First-principles data

Compound, Symmetry, Case, Method, Remark, Result, measured
Cr10 W1, C2/m, -, DFT (PBEsol), -, density of states within about 0.4 eV of the Fermi energy 0.778 states/eV per atom, -
Si3 W5, I4/mcm, under an applied pressure of 3 GPa, DFT (PBEsol), -, density of states within about 0.4 eV of the Fermi energy 0.557 states/eV per atom, -
Co1 Zn2, C2/m, -, DFT (PBEsol), doubtful: it relaxed to a cell whose proportions differ from the given one's by over 8%, density of states within about 0.4 eV of the Fermi energy 0.820 states/eV per atom, -
F6 In1 Ni1, R-3, NM calculation, DFT (PBEsol), -, density of states within about 0.4 eV of the Fermi energy 0.574 states/eV per atom; total energy relative to the FM-initialised calculation 204.4 meV per Ni atom, -
Ge1 Ir1 Ta1, P4/nmm, -, r2SCAN meta-GGA, -, density of states within about 0.4 eV of the Fermi energy 0.294 states/eV per atom; energy relative to the F-43m ordering 336.8 meV/atom, -
Hf1 Nb3 O8, R-3m, +2% (0001) biaxial strain, MS-B86bl, -, density of states within about 0.4 eV of the Fermi energy 0.614 states/eV per atom, -
P1 Rh1 Zr1, Pnma, -, DFT-LDA, -, density of states within about 0.4 eV of the Fermi energy 0.275 states/eV per atom, -
Nb6 V7, R-3m, -, HSE06 hybrid DFT, -, density of states within about 0.4 eV of the Fermi energy 0.753 states/eV per atom, -
Ca3LaRh4Sn8, Cm, at 3 GPa, DFT (PBEsol), -, density of states within about 0.4 eV of the Fermi energy 0.388 states/eV per atom, -
K2ZrTaN6, P4/mmm, P4/mmm order with 67% unlike pairs, HSE06 hybrid DFT, -, density of states within about 0.4 eV of the Fermi energy 0.820 states/eV per atom, -
Ge4 Hf1 Ni4 Zr2, Immm, -, DFT (PBEsol), -, "density of states within about 0.4 eV of the Fermi energy 0.435 states/eV per atom; Hill shear modulus 95.05 GPa; Young's modulus E in the Hill approximation 240.9 GPa; ν_VRH 0.267; speed of sound (longitudinal, polycrystalline) 5.720 km/s; transverse sound velocity vt of the polycrystalline aggregate 3.225 km/s", -
Ni3 O7 P1, R3m, -, optB88-vdW, not the ground state; doubtful, density of states within about 0.4 eV of the Fermi energy 0.647 states/eV per atom, -
ordered Hf2.5Zr0.5Se4, P1, uniaxial strain ε = +0.5% along [001], DFT (PBEsol), -, "density of states within about 0.4 eV of the Fermi energy 0.493 states/eV per atom; strain energy 0.203 meV/atom; σ (uniaxial, tension positive) 0.544 GPa", -
Pb2 Sc6 Sn1 Zn6, C2/m, under an applied pressure of 6 GPa, r2SCAN meta-GGA, -, density of states within about 0.4 eV of the Fermi energy 0.667 states/eV per atom, -
Cd5 Ga1 Mn2, Pbam, -, r2SCAN+rVV10, -, density of states within about 0.4 eV of the Fermi energy 0.444 states/eV per atom; spin polarization around the Fermi energy -32.90 %; largest atomic spin magnetic moment 4.075 μ_B, -
Mn1 Pt3, P4/mmm, +2.4% (001) biaxial strain, v2-sregTM, -, density of states within about 0.4 eV of the Fermi energy 0.873 states/eV per atom; largest atomic spin magnetic moment 3.488 μ_B, "unstrained Mn1 Pt3 (Pm-3m): ordered moment = 3.72 μB (for Mn, Mn site, incompletely ordered alloy, polarized neutron diffraction)"
O8 V3 W1, Immm, -, r2SCAN meta-GGA, -, density of states within about 0.4 eV of the Fermi energy 0.359 states/eV per atom; spin polarization around the Fermi energy 98.77 %; largest atomic spin magnetic moment 1.685 μ_B, -
Ag6 In1 Ni3 Sb1, Cm, uniaxial strain ε = +0.5% along [010], HSE06 hybrid DFT, -, density of states within about 0.4 eV of the Fermi energy 0.318 states/eV per atom, -
Ni1 Sc2 Si4, Ibam, -, BEEF-vdW, -, density of states within about 0.4 eV of the Fermi energy 0.453 states/eV per atom, -
Ta6CoC3S6, C2/m, -, DFT (PBEsol), -, density of states within about 0.4 eV of the Fermi energy 0.341 states/eV per atom; spin polarization around the Fermi energy 2.69 %; largest atomic spin magnetic moment 0.971 μ_B, -
Ge1 Pt1 Zr1, Pnma, -1% (001) biaxial strain, DFT (PBEsol), -, density of states within about 0.4 eV of the Fermi energy 0.279 states/eV per atom; strain energy 3.632 meV/atom; mean in-plane stress σ∥ (positive = tensile) -3.317 GPa, -
Co2 Cu2 Ni1, P-1, "P-1 ordered phase, 50% dissimilar pairs", r2SCAN meta-GGA, -, density of states within about 0.4 eV of the Fermi energy 0.779 states/eV per atom; spin polarization around the Fermi energy -63.30 %; largest atomic spin magnetic moment 1.967 μ_B; energy relative to the C2/m ordering -3.560 meV/atom, -
Cu4ZnCdAl2Te8, Amm2, -0.5% biaxial strain in the (001) plane, r2SCAN meta-GGA, -, density of states within about 0.4 eV of the Fermi energy 0.455 states/eV per atom; strain energy 0.124 meV/atom; mean in-plane stress σ∥ (positive = tensile) -0.295 GPa, -
Al3 As2 B3 Sb4, P3m1, -1.6% (0001) biaxial strain, DFT (PBEsol), -, density of states within about 0.4 eV of the Fermi energy 0.170 states/eV per atom; strain energy 3.031 meV/atom; mean in-plane stress σ∥ (positive = tensile) -1.523 GPa, -
Hf8 Pd1 Ru3, P4/mmm, -, BLYP, -, density of states within about 0.4 eV of the Fermi energy 0.831 states/eV per atom, -
TaMo6Cr, C2/m, C2/m order, HSE06 hybrid DFT, -, density of states within about 0.4 eV of the Fermi energy 0.396 states/eV per atom, -
Cr3Pb3STe5, Cm, -, r2SCAN meta-GGA, -, density of states within about 0.4 eV of the Fermi energy 0.305 states/eV per atom; spin polarization around the Fermi energy 97.70 %; largest atomic spin magnetic moment 3.998 μ_B, -
Nb1 S2 Se6 W3, P-6m2, -, MS0, -, density of states within about 0.4 eV of the Fermi energy 0.190 states/eV per atom, -
Ge3 Pb1 Si4 Y6, P1, -3% (001) biaxial strain, DFT (PBEsol), -, density of states within about 0.4 eV of the Fermi energy 0.410 states/eV per atom; strain energy 22.95 meV/atom; mean in-plane stress σ∥ (positive = tensile) -5.988 GPa, -
As1 Mn1 Ni2, P4/mmm, "-2.4% equibiaxial strain in (001), other strain components zero", MS-B86bl, -, density of states within about 0.4 eV of the Fermi energy 0.490 states/eV per atom; largest atomic spin magnetic moment 3.074 μ_B, -
Ge5SSe5Te4, P3m1, -, vdW-DF-C09, -, density of states within about 0.4 eV of the Fermi energy 0.463 states/eV per atom, -
Co2 Hf3 Ni2 Si5, Pmm2, -, WC, -, density of states within about 0.4 eV of the Fermi energy 0.592 states/eV per atom, -